| compound | space group | case | method | remark | p-orbital spin population in the atom's PAW sphere [electrons] |
|---|---|---|---|---|---|
| wurtzite AlN | - | Li(Al)-V(N), charge +2, spin 1/2, about Cs symmetry, nucleus: N with 3 Al at 1.82 to 1.85 Å and 1 Li at 1.86 Å, 3.31 Å from the atom with the most spin, mean of 2 alike | hybrid DFT (HSE06) | - | 0.035 |
| cassiterite (SnO2) | - | In(Sn)-N(O), charge +3, spin 1/2, about C1 symmetry, nucleus: O with 1 N at 1.34 Å and 2 Sn at 2.16 to 2.35 Å, 1.34 Å from the atom with the most spin | hybrid DFT (HSE06) | - | 0.160 |
| beta-Si3N4 | P63/m | Mg(Si)-P(Si), charge 0, spin 1/2, about C1 symmetry, nucleus: N with 2 Si at 1.74 Å and 1 Mg at 2.00 Å, with the most spin | hybrid DFT (HSE06) | - | 0.490 |
| α-Al2O3 | R-3c | Ca on Al's site next to F on O's site, charge +1, spin 1/2, about C1 symmetry, nucleus: O with 4 Al at 1.87 to 2.17 Å and 1 O at 2.12 Å, with the most spin | hybrid DFT (HSE06) | - | 0.418 |
| monoclinic HfO2 | - | In(Hf)-Lu(Hf), charge -1, spin 1/2, about C1 symmetry, nucleus: O with 2 Hf at 2.01 to 2.03 Å and 1 Lu at 2.25 Å, 2.79 Å from the atom with the most spin | hybrid DFT (HSE06) | this charge is never the stable one | 0.020 |
| ordered Hf0.5Zr0.5O2 | Pc | Sr(Hf)-H(i), polar orthorhombic phase, Hf and Zr in alternate (001) planes, charge 0, spin 1/2, about C1 symmetry, nucleus: O with 1 O at 2.08 Å, 2 Zr at 2.21 to 2.31 Å and 2 Hf at 2.23 to 2.24 Å, 2.08 Å from the atom with the most spin | hybrid DFT (HSE06) | this charge is never the stable one | 0.308 |
| monoclinic ZrO2 | P21/c | Co on Zr's site, charge -2, spin 3/2, about C1 symmetry, nucleus: O with 3 Zr at 2.10 to 2.19 Å and 1 Co at 2.32 Å, 2.32 Å from the atom with the most spin | hybrid DFT (HSE06) | - | 0.015 |
| MgO | Fm-3m | Ti(Mg)-V(Mg), charge +1, spin 1/2, about Cs symmetry, nucleus: O with 5 Mg at 2.01 to 2.07 Å, 3.06 Å from the atom with the most spin, mean of 2 alike | hybrid DFT (HSE06) | HSE06, which gave the structure, may spread the hole too far | 0.029 |
| h-BN | - | N(B), at the measured lattice, charge -1, spin 1/2, about Cs symmetry, nucleus: N with 2 N at 1.42 Å, part of the defect and with the most spin | hybrid DFT (HSE06) | a lower, rearranged state exists | 0.464 |
| A-La2O3 | - | N(O)-Zr(La), charge +1, spin 1/2, on the O site with 6 La at a mean 2.73 Å, about C1 symmetry, nucleus: O with 4 La at 2.36 to 2.50 Å, 4.87 Å from the atom with the most spin | hybrid DFT (HSE06) | this charge is never the stable one | 0.010 |
| monoclinic Ga2O3 | - | Li(Ga)-S(O), charge -1, spin 1/2, on the Ga site with 4 O at a mean 1.84 Å and the O site with 3 Ga at a mean 1.91 Å, about Cs symmetry, nucleus: O with 2 Ga at 1.79 to 1.84 Å and 1 Li at 1.82 Å, 2.86 Å from the atom with the most spin, mean of 2 alike | hybrid DFT (HSE06) | this charge is never the stable one | 0.051 |